Calculated properties

compound	system	functional	remark	EA_ad (rearranged anion structure) [eV]
gaseous MoH2Cl4	name: tetrachlorodihydridomolybdenum	CCSD(T)//ωB97X-D3(BJ)	not checked against measurements; the neutral has a lower form; this method's vertical and adiabatic electronic energies are in an impossible order, so at least one is poor	4.00